{"compound": "Y4ScSe4 (yttrium scandium selenide)", "space_group": "I4/m", "system": "(110) face, 18.5 Å film", "method": "DFT-r2SCAN", "computed band gap [eV]": 0.00}
{"compound": "(010)-oriented intermetallic MnFe3Co surface", "space_group": "Imm2", "system": "5.2 Å film", "method": "HSEsol", "computed band gap [eV]": 0.00}